{"compound": "H₂ on Al/Co-terminated CoAl(110) with 14.3 preadsorbed Al atoms/nm²", "system": "simulation cell of 0.91 nm² in the surface plane", "method": "r2SCAN+rVV10//rev-vdW-DF2", "remark": "the same calculation in rev-vdW-DF2 missed its lab check on clean surfaces; an adsorbed state may be short-lived; it may split as it lands; the slab's lower magnetic state isn't used", "change in adsorption energy from the clean surface (positive if weaker) [eV]": -0.01}
{"compound": "(N₂)_i in amorphous In–Ga–Zn–O (In:Ga:Zn = 2:1:3)", "method": "DFT-r2SCAN", "remark": "a learned potential made the glass; not checked against measurements; a lower hop is often missed; one hop doesn't show how mobile it is", "standard deviation over sites beside voids of the lowest single-hop barrier (charge 0, N2 moves to another place) [eV]": 0.54}
{"compound": "hydroxylated wurtzite ZnO(0001) (5.6 bridging OH/nm²)", "system": "surface O atom (bonded to H and 2 Zn; accepting an H bond from O; 0.2 Å above the adsorbate-free surface's top heavy atom) beside intact adsorbed SiHCl3, surface coverage 0.92 nm⁻²", "method": "HSE06 ΔSCF on r2SCAN+rVV10 geometries", "remark": "its lab check passed, but had no case like this; the slab has an unscreened polarization field; the slab's own field lowers the top's lines by roughly 0.2 eV against the substrate's; at best metastable, as a reacted form is lower; a bond of the surface opens", "core-level O 1s binding energy (from the vacuum level of the adsorbate-free surface, calibrated to one measured line) [eV]": 534.68, "core-level O 1s binding-energy shift (relative to the substrate's own line) [eV]": 1.57}
{"compound": "supported Sn_4 cluster on bare GaAs(110)", "system": "prior to any reaction with the substrate", "method": "rev-vdW-DF2", "remark": "the same calculation in r2SCAN+rVV10 missed its lab check; the flat form isn't level", "energy of the heaped or upright form less the flat-lying form [eV]": 0.01}